compound  functional  remark  thermochemical threshold at 0 K [eV]
gas-phase dissociative electron attachment e⁻ + Hf(NEt2)4 → Hf(NEt2)3 + NEt2⁻  r2SCAN-D4//ωB97X-D3(BJ)  not checked against measurements  3.18